Calculated properties

Compound, Symmetry, Case, Functional, Remark, Specific surface energy [J m-2]
SrScAs, P4/nmm, "(100) surface, 10.6 Å film", r2SCAN+D3(BJ)-ATM, -, 0.96
Sr₃Mg₂ (101), No. 123, film 12.3 angstroms in thickness, DFT-HSE06, doubtful: it includes the strain energy of another functional's geometry, 0.49
LuAg₄ (100), No. 87, film 9.9 angstroms in thickness, DFT-PBEsol, -, 1.48
SrCa₂Al (110), No. 99, film 8.2 angstroms in thickness, r2SCAN+rVV10, -, 0.62